Simulation summary

HISS gives Zn on Al's site near the interface of amorphous Al2O3 on amorphous In3GaZn2O8 (0.3 Å into the amorphous In3GaZn2O8 from interface 1, at a site bonded to 5 O) (remark: one site in one model; involves a charge at which the stack's own anions bond to each other; not converged with the cell's size; the same calculation in HSE06 missed its lab check) an effective correlation energy U (charge 0) of 0.08 eV.

HISS gives the Si_C defect near the SiO$_{2}$/4H-SiC interface, polar-face model 3 (0.7 Å deep in 4H-SiC from interface 1, SiO$_{2}$ on the (0001) Si face, 4-fold Si-coordinated site) (remark: one site in one model; the same calculation in HSE06 missed its lab check) an effective correlation energy U (charge +1) of -0.38 eV.

DFT (r2SCAN) predicts that O_i in the interfacial region of Si$_{4}$O$_{5}$N$_{2}$ on Si(001) (located 2.7 Å inside the amorphous Si$_{4}$O$_{5}$N$_{2}$ layer from interface 1, coordinated by 1 N + 1 Si at charge 0 and by 2 Si at charge -2) (remark: one site in one model; not converged with the cell's size; the same calculation in HSE06 missed its lab check) has an effective correlation energy U (charge -1) of 0.43 eV.

TASK gives an As vacancy near the interface of pseudomorphic Al0.25Ga0.75As on GaAs(001) (9.2 Å into the GaAs from interface 1, at a site bonded to 4 Ga) (remark: one site in one model; the defect moves or rebonds away from this site; not converged with the cell's size; the same calculation in HSE06 missed its lab check) an effective correlation energy U (charge -1) of 0.42 eV and an effective correlation energy U (charge -2) of -0.42 eV.

DFT (r2SCAN) predicts that H_i near the o-HfO$_{2}$(100)/a-SiO$_{2}$ interface (4.0 Å into orthorhombic HfO$_{2}$ from interface 2, bonded to 1 O in charge state +1 and to 3 Hf in charge state -2) (remark: one site in one model; the H stays a proton, with its electrons on the stack's own atoms; the same calculation in HSE06 missed its lab check) has an effective correlation energy U (charge 0) of -2.86 eV.

TASK gives interstitial H near the Al$_{2}$O$_{3}$/In-terminated InP(001) interface (4.4 Å into the amorphous Al2O3 from interface 1, the upper cation-terminated (001) face of InP against Al2O3, bonded to 1 O at charge +1, bonded to 2 Al at charge -1) (remark: one site in one model; its depth differs with its charge; the same calculation in HSE06 missed its lab check) an effective correlation energy U (charge 0) of -3.86 eV.

hybrid DFT (HSE06) predicts that Sn substituting for Ga near the a-HfO$_{2}$/a-InGa$_{3}$Zn$_{2}$O$_{8}$ interface (distance to interface 2 = 0.4 Å, in a-InGa$_{3}$Zn$_{2}$O$_{8}$, O coordination number 4) (remark: one site in one model; not converged with the cell's size; this method missed its lab check) has an effective correlation energy U (charge 0) of -0.48 eV.

hybrid DFT (HSE06) predicts that an O vacancy near the SiO$_{2}$/Si$_{0.75}$Ge$_{0.25}$(110) interface, with Si$_{0.75}$Ge$_{0.25}$ strained to Si (distance to interface 1 = 0.3 Å, in a-SiO$_{2}$, Si coordination number 2) (remark: one site in one model; includes a wider rearrangement of the stack; this method missed its lab check) has an effective correlation energy U (charge -1) of -1.66 eV.

DFT (r2SCAN) gives a Si monovacancy near the interface between SiO$_{2}$ and Si(111) (Δz = 1.5 Å into Si from interface 2, site with coordination 4 (all Si)) (remark: one site in one model; the defect moves or rebonds away from this site; includes a wider rearrangement of the stack; the carrier is trapped on other atoms nearby; the same calculation in HSE06 missed its lab check) an effective correlation energy U (charge 0) of 1.06 eV.

TASK predicts that V_Ga near the Al$_{2}$O$_{3}$/In$_{0.5}$Ga$_{0.5}$As(001) interface with As termination (interface 1, upper (001) surface of In$_{0.5}$Ga$_{0.5}$As, As-terminated, adjoining Al$_{2}$O$_{3}$: site 8.3 Å within In$_{0.5}$Ga$_{0.5}$As, bonded to 4 As) (remark: one site in one model; the defect moves or rebonds away from this site; not converged with the cell's size; a broken-symmetry spin state; the same calculation in HSE06 missed its lab check) has an effective correlation energy U (charge 0) of -0.32 eV and an effective correlation energy U (charge -1) of -0.36 eV.

TASK gives an As vacancy near the interface of In$_{0.5}$Ga$_{0.5}$P strained in-plane to the GaAs(001) lattice (interface 1, 7.7 Å into GaAs, 4×Ga coordination) (remark: one site in one model; the same calculation in HSE06 missed its lab check) an effective correlation energy U (charge +2) of -0.36 eV, an effective correlation energy U (charge +1) of 1.09 eV and an effective correlation energy U (charge 0) of -0.09 eV.

hybrid DFT (HSE06) predicts that a Si monovacancy near the interface between HfO$_{2}$ and Si(001) (1.6 Å into the Si from interface 2, the lower (001) face of Si against HfO2, at a site bonded to 4 Si) (remark: one site in one model; a nearby site is lower; a lower state of another sort isn't counted; includes a wider rearrangement of the stack; not converged with the cell's size; a charge may be bound only by the small cell; this method missed its lab check) has an effective correlation energy U (charge -1) of 0.65 eV.